DFT results

## bixbyite In2O3 in Ia-3, Zn(In)–N(O) center, charge +2, spin 1, on the In site with 6 O at a mean 2.19 Å, about C1 symmetry, nucleus: In with 5 O at 2.09 to 2.19 Å, 3.4 Å from the atom with the most spin
HSE06 results
remark: the isotropic part lacks core polarization
isotropic hyperfine coupling constant a_iso for ¹¹⁵In: 1.50 MHz
b(¹¹⁵In) (A∥ = a + 2b): 2.73 MHz